Compound & System & Theory & Remark & Change in transition-state energy from the clean surface, with both energies relative to the gas [eV] \\
\hline
reaction Mo(CO)6* → Mo(CO)5* + CO* on Si-terminated tetragonal MoSi2(112) precovered with 2.4 Cl per nm² & 1.65 nm² cell & rev-vdW-DF2 & this method missed its lab check on clean surfaces' barriers; it binds differently on the clean surface; the clean surface's cell may differ in width & 0.01 \\